Hf4ZnGaN2 (P-6m2, No. 187) by GGA-PBEsol -> density of states within about 0.4 eV of the Fermi level 0.316 states/eV per atom
(010) TiSiGe surface (Fdd2, No. 43), t_film = 4.3 Å by PET-OMat-S (machine-learned potential) -> surface energy 1.39 J/m²
CsCl-type TiRu, Fe(Ti), substitution level 1/16 by r²SCAN -> density of states within about 0.4 eV of the Fermi level 0.265 states/eV per atom, spin polarisation near the Fermi level 3.21 %, net spin moment of the cell 4.546 μB, largest spin moment on one atom 3.521 μB
AuSn4Sb3 (Pmn2_1, No. 31) by PET-MAD-S 1.6 (machine-learned potential) -> volume 35.4 Å³ per atom
SrMnNiAs2 (I-4m2, No. 119), Co(Mn), substitution level 1/5 by r²SCAN -> lattice constant a 4.024 Å, mean distance from the doped site to its 4 nearest neighbours 2.316 Å, change in volume per atom -1.603 %
ordered PtSSe0.5Te0.5 (P2/m, No. 10), neutral S(Te), 24-atom supercell, elemental reference states by r2SCAN+rVV10 -> formation energy -0.29 eV
titanium orthosilicate (TiSiO4) (F-43m, No. 216), neutral H(i), 24-atom simulation cell by r²SCAN -> largest shift of a host atom 0.001 Å
CsTlTe (P3m1, No. 156) by DFT-LDA -> volume 41.4 Å³ per atom
Ti2VO4 (Fdd2), (100) surface, 7.1 Å film by GGA-PBEsol -> magnetic moment 0.27 μB per atom
(110) Bi2Si2O7 surface (C2/m, No. 12), t_film = 16.7 Å by HSE -> ionization energy 7.01 eV
Au5CuBi4, thin (110)-oriented layer, approximately 12 Å thick, with Sb on the outermost Bi sites by GGA-PBEsol -> calculated band gap 0.00 eV
L12 TiIr3 (Pm-3m, No. 221), W(Ir), substitution level 1/24 by vdW-DF2 -> density of states within about 0.4 eV of the Fermi level 0.728 states/eV per atom
L12 TiAl3 (Pm-3m), Zr substituting for Ti, 1 in 8 by r²SCAN -> substitution energy -0.27 eV
dizirconium silicide (Zr2Si) (P-62m, No. 189) by GGA-PBEsol -> formation energy -0.78 eV per atom; vs expt.: Zr2Si (CuAl2 type, I4/mcm): formation enthalpy -50 kcal/mol (298 K)
V3Cu2 (I4/mmm, No. 139) by PET-OMat-S (machine-learned potential) -> shear modulus (Hill average) 57.51 GPa, Young's modulus (Hill average) 154.6 GPa, elastic constant C11 235.2 GPa, elastic constant C12 145.8 GPa, elastic constant C13 115.4 GPa, elastic constant C33 260.6 GPa
Ca6VO8 (Fm-3m, No. 225) by GGA-PBEsol -> formation energy -2.93 eV per atom